TiNi2Si2 [I4/mmm], pressure: 10 GPa by r²SCAN-L → density of states within about 0.2 eV of the Fermi level 0.731 states/eV per atom
BaLaNi2P2 [P-3m1], at the lattice parameters of BaLaNi2As2 by TPSS → density of states within about 0.2 eV of the Fermi level 0.437 states/eV per atom
Hf2NbSi [P4/mmm], at the lattice parameters of Hf2NbGa by r²SCAN → density of states within about 0.2 eV of the Fermi level 0.743 states/eV per atom, mean Fermi velocity 3.557 10⁵ m/s, Drude plasma energy (mean over directions) 4.090 eV, Drude plasma energy (in the basal plane) 4.406 eV, Drude plasma energy (along c) 3.371 eV, resistivity times mean free path, ρλ (mean over directions) 11.94 10⁻¹⁶ Ω m²
SnGe6C [R3m] by r²SCAN → density of states within about 0.2 eV of the Fermi level 0.042 states/eV per atom
Ti3FeAl4 [P4/mmm], at the lattice parameters of Mn3FeAl4 by HSE06 (remark: doubtful: it relaxed to a cell whose proportions differ from the given one's by over 8%) → density of states within about 0.2 eV of the Fermi level 0.467 states/eV per atom
MnCuZn6 [P4/mmm] by r²SCAN+rVV10 → density of states within about 0.2 eV of the Fermi level 0.268 states/eV per atom, spin polarisation near the Fermi level -24.14 %, largest spin moment on one atom 3.616 μB
SbGaPAs [R3m] by r²SCAN → density of states within about 0.2 eV of the Fermi level 0.071 states/eV per atom
Ag3Cu [I4/mmm] by r²SCAN → density of states within about 0.2 eV of the Fermi level 0.269 states/eV per atom, mean Fermi velocity 13.03 10⁵ m/s, Drude plasma energy (mean over directions) 9.040 eV, Drude plasma energy (in the basal plane) 9.009 eV, Drude plasma energy (along c) 9.102 eV, resistivity times mean free path, ρλ (mean over directions) 8.318 10⁻¹⁶ Ω m²
ZrRh2 [P6_3/mmc], at the lattice parameters of NbRh2 by N12 → density of states within about 0.2 eV of the Fermi level 0.492 states/eV per atom
Si3CGe2 [I-4m2] by HSE12s → density of states within about 0.2 eV of the Fermi level 0.023 states/eV per atom
In4GaAsBi4 [Imm2] by HSE06 → density of states within about 0.2 eV of the Fermi level 0.035 states/eV per atom
Mg4Cu3Ga [P4/mmm] by rVV10 → density of states within about 0.2 eV of the Fermi level 0.301 states/eV per atom